First-principles data

a-InGaZnO₄ (low density, 5.24 g/cc), O atom (bonded to 2 In and 2 Zn; 3.64 Å from the defect) at interstitial H (charge +1; as a hydroxyl; nearest metals Zn at 2.5 Å, Zn at 2.5 Å, In at 2.8 Å, In at 2.8 Å and Ga at 2.9 Å) / HSE06 on r2SCAN geometries (remark: such values missed their lab check; a learned potential made the glass; includes a lasting rearrangement of the glass) / nuclear quadrupole coupling constant C_Q of ¹⁷O: -1.96 MHz
gas-phase reaction Co(acac)(C2H4)2 + H2 → CoH(C2H4)2 + Hacac, acac: acetylacetonato / ωB97M-V//PBE0-D3(BJ) (remark: not checked against measurements; the saddle lies below the separated products; a ground state's spin is unsure; oxidative addition wasn't searched) / ΔH‡ (298 K), one step, relative to separated reactants: 119.8 kJ/mol / GTS − ΣG(separated reactants) at 298 K and 1 bar, one step: 150 kJ/mol / GTS − ΣG(separated reactants) at 500 K and 1 bar, one step: 174 kJ/mol / GTS − ΣG(separated reactants) at 700 K and 1 bar, one step: 199 kJ/mol
4H-SiC (P63mc), N on C's site next to a vacancy of Si, 4H polytype, charge -1, spin 1, on the hexagonal site of C and the quasi-cubic site of Si, about Cs symmetry, nucleus: Si with 4 C at 1.82 to 1.90 Å, 1.82 Å from the atom with the most spin, mean of 2 alike, the higher in isotropic coupling's size of 2 such / DFT-HSE06 / spin density integrated over the atom's Voronoi cell: 0.005 electrons / integrated s spin density inside the atomic PAW sphere: -0.003 electrons / atomic p spin population ρp (PAW sphere): -0.006 electrons / atomic d spin population ρd (PAW sphere): 0.009 electrons
alpha-GaN, N(Ga), charge -1, spin 1/2, about Cs symmetry, nucleus: N with 3 Ga at 1.85 to 1.86 Å, 2.65 Å from the atom with the most spin / DFT-HSE06 / isotropic ¹⁴N hfcc: 13.5 MHz / nitrogen-14 anisotropic hyperfine parameter (A∥ − a)/2: 2.83 MHz / e²Qq/h (¹⁴N): -2.15 MHz / electric field gradient asymmetry parameter: 0.23 / spin density integrated over the atom's Voronoi cell: 0.052 electrons / integrated s spin density inside the atomic PAW sphere: 0.005 electrons
amorphous SiO2 with 4.1 OH per nm², reaction [C4H9O3P]H* + HfCp2Me2 → [C4H9O3P]Hf(C5H5)2Me* + CH4 (HfCp2Me2 = bis(cyclopentadienyl)dimethylhafnium) at a full inhibitor layer of butylphosphonic acid (bound by BuPO3H2 + OH* → PC4H10O3* + H2O; 3.4 per nm²), 1.45 nm² cell, gas at 10 Pa / transition-state theory on HSE06-D3(BJ)//r2SCAN+rVV10 (remark: not checked against measurements; one patch of a glass that a learned potential made; the slab has a lower form; with estimated vibrations) / activation energy for reaction out of the adsorbed state from the Arrhenius equation at 250 °C: 0.55 eV / log10 of the surface reaction rate constant relative to the adsorbed state, k in s⁻¹, T = 250 °C: 7.0 / common logarithm of the rate coefficient for the reverse process (per second) at 250 °C: -4.7 / log10 of the probability of reaction per gas-surface collision at 250 °C: -4.7
B-doped wurtzite AlN with B on 16.7% of cation sites, filling adjacent (0001) planes one after another, zero stress, Al₄₀B₈N₄₈ supercell, lowest-energy unconstrained polarization switching path found for 48 formula units / HSE06 on r2SCAN+rVV10 geometries / computed band gap (at the transition state): 4.71 eV
otherwise H-terminated Si(001)-2×1, band of the rock of GeH3 bonded to Ge (4 modes per cell) at the reacting site after the step Ge2H6(g) → GeH3* + GeH3* (at neighbouring atoms of two dimers in one row (bare Ge and bare Ge)), supercell cross-section 2.4 nm² / r2SCAN+rVV10 (remark: the product may have lower forms) / harmonic wavenumber of the lowest mode in the band: 452 cm⁻¹ / highest harmonic normal-mode frequency within the band: 469 cm⁻¹
dangling bond of C3≡Si• type near the Al₂O₃/4H-SiC(0001) interface, 0.8 Å into the 4H-SiC from interface 1, the Si face, (0001), of 4H-SiC against Al2O3, total charge 0, reaction: Si• + HF → Si-F + H / r2SCAN+rVV10 (remark: one path at one site in one model; a route with other bond changes is lower; not checked against measurements) / relative energy of the transition state (zero: separated neutral dangling bond and HF gas molecule): 0.26 eV
clean W(110), reaction [C5H4N]* + HfCp2Me2 → Me* + [C5H4N]Hf(C5H5)2Me* (HfCp2Me2 = bis(cyclopentadienyl)dimethylhafnium) at a full inhibitor layer of pyridine (bound by pyridine → C5H4N* + ½ H2; 4.7 per nm²), 1.48 nm² periodic slab, gas held at 10 Pa / transition-state theory on r2SCAN+rVV10 (remark: not checked against measurements; a higher saddle may lie on the way; from a constrained structure, not a true saddle; with estimated vibrations) / activation energy for reaction out of the adsorbed state from the Arrhenius equation at 250 °C: 2.37 eV / log10 of the frequency factor for reaction of the adsorbed molecule in s⁻¹ at 250 °C: 10.0 / log10 of the surface reaction rate constant relative to the adsorbed state, k in s⁻¹, T = 250 °C: -12.8 / common logarithm of the rate coefficient for the reverse process (per second) at 250 °C: 7.2 / log10 of the gross forward rate per site in s⁻¹ at 250 °C, not corrected for the reverse reaction: -21.0
N on O's site in amorphous In-Ga-Zn oxide (In:Ga:Zn = 2:1:2), at an O site originally bonded to Ga at 1.90 Å, Zn at 2.05 Å, Zn at 2.05 Å, Zn at 2.05 Å / DFT-HSE06 (remark: a learned potential made the glass; not checked against measurements, and a related check on crystals missed; one site in one model) / incorporation energy of ½N₂ into the O vacancy (initial charge 0, final charge -1, Fermi energy at the CBM, negative if exothermic): -0.09 eV / incorporation energy of ½N₂ into the O vacancy (initial charge +2, final charge -1, Fermi energy at the CBM, negative if exothermic): 0.82 eV
HCl attack on a Si(OH)₂F-OSiH₃ cluster representing SiO₂ with Si–O bond rupture in aqueous medium, 3 extra explicit H2O, [preassociated etchant] = 1 M, direct route, no adduct / LC-ωPBE-D3(BJ)/SMD//B3LYP-D4 (remark: this method missed its lab check; the change with temperature is unreliable) / log10 of the Eyring rate constant per bond (s⁻¹) at 80 °C and 1 M preassociated etchant: -1.3
amorphous In-Ga-Zn-O (In:Ga:Zn = 3:1:1), Zn atom (bonded to 4 O; 2.95 Å from the defect) at interstitial H (charge -1; as H on metal; nearest metals In at 1.9 Å, In at 1.9 Å, Ga at 2.7 Å, Zn at 3.0 Å and Zn at 3.0 Å) / DFT-r2SCAN (remark: not checked against measurements; a learned potential made the glass; usually not the lowest form at this charge; includes a lasting rearrangement of the glass; without the cell's charged background, about 0.2 eV higher per unit of positive charge; with the core hole its sign may differ) / initial-state Zn 1s core-level binding energy shift relative to the Zn average in the defect-free film: -0.08 eV / initial-state ΔBE(Zn 1s) vs. the same atom without the defect: -0.45 eV